DFT results

HSE gives BaSrMgIn (F-43m) a calculated band gap of 0.0 eV.
HSE predicts that a neutral Li interstitial in TiPtSi (Pnma) (24-atom cell) has a calculated gap between filled and empty levels of 0.000 eV.
GGA-PBEsol gives the neutral point defect Pt_{La} in La2Pt4SnSi3 (P-4m2) (30-atom host supercell) a mean outward shift of the defect site's first shell of neighbours of -0.042 Å and a largest shift of a host atom of 0.141 Å.
GGA-PBEsol gives a (100)-oriented surface of Ti2Mo3 (C2/m) (6.3-Å-thick slab) a work function of 3.4 eV.
r²SCAN+D4 predicts that a nanosheet of Bi2Sb2S3Te3 (P2/m) (thickness of 3 layers) has a calculated smallest direct gap of 0.360 eV.
r²SCAN+rVV10 gives a (11-20)-oriented surface of VMo2CrN4 (P3m1) (4.2-Å-thick slab) a work function of 4.1 eV.
r²SCAN predicts that the point defect Zn_{Co} in Sc3Co2Pd (P4/mmm) (1 in every 8 substituted) has a lattice constant a of 3.206 Å, a lattice constant c of 9.677 Å, a mean distance from the doped site to its 8 nearest neighbours of 2.797 Å and a change in volume per atom of 1.503 %.
SCAN+rVV10 predicts that the neutral point defect V_{Al} (12-fold site) in FeAl2 (Fd-3m) (24-atom host supercell) has a density of states within about 0.4 eV of the Fermi level of 0.667 states/eV per atom.
PET-OMAD-S (machine-learned potential) gives a (010)-oriented surface of RuB (Immm) (9.8-Å-thick slab) a surface energy of 3.4 J/m2.
r²SCAN+SOC gives Ti3AuC (Cmcm) a density of states within about 0.4 eV of the Fermi level of 0.693 states/eV per atom.
r²SCAN+D4 gives a (11-20)-oriented surface of CaCu2S2 (P-3m1) (3.8-Å-thick slab) an ionization energy of 4.1 eV.
AM05 predicts that Ag3Sn (I4/mmm) has a density of states within about 0.4 eV of the Fermi level of 0.298 states/eV per atom.
GGA-PBEsol gives Zn substituting for Al in Fe5Al2Si (Fmmm) (1 in 8) a lattice constant a of 5.547 Å, a lattice constant b of 5.546 Å, a lattice constant c of 11.26 Å, a mean distance from the doped site to its 14 nearest neighbours of 2.607 Å and a change in volume per atom of 0.043 %.
r²SCAN predicts that Ti5Pt4Pd (P4/mmm) has a volume of 15 Å³/atom.
PET-OMat-S (machine-learned potential) predicts that the neutral point defect V_{Mo} (next to 8 Mo) in TaMo2 (P4/mmm) (24-atom simulation cell, Ta-rich chemical potentials) has a formation energy of 3.8 eV.
PET-OMat-S (machine-learned potential) gives a (11-20)-oriented surface of BaZnGa (P63/mmc) (6.5-Å-thick slab) a surface energy of 0.6 J/m2.
GGA-PBEsol predicts that a (110)-oriented surface of Zr4PdAu (P4/mmm) (7.0-Å-thick slab) has a work function of 3.8 eV.
LDA gives the point defect Br_{Se} in NaAlSe2 (I-42d) (1 in every 16 substituted) (remark: doubtful: the moment doesn't fit the electron count, so bands are partly filled on this k-mesh) a net spin moment of the cell of 0.750 μB and a largest spin moment on one atom of 0.067 μB.
r²SCAN gives the (001) surface of SrPtGe (P213) (9.9 Å film) a surface energy of 1.1 J/m2.
HSE06+D3 gives Hf2ZrS5Te (P1) (remark: doubtful) a mean electron effective mass of 0.58 m_e.
GGA-PBEsol predicts that Ir2Pd3 (R-3m) has a bulk modulus of 265 GPa.
HSE gives AgAu3Al4O8 (Imm2) a calculated band gap of 1.8 eV.
HSE03 gives a (001)-oriented surface of VSiO3 (C2/c) (5.0-Å-thick slab) (remark: not the ground state) a largest spin moment on one atom of 2.047 μB.
GGA-PBEsol predicts that the point defect As_{Sn} in K2CdSn (Cmcm) (1 in every 8 substituted) (remark: doubtful) has a net spin moment of the cell of 0.250 μB and a largest spin moment on one atom of 0.013 μB.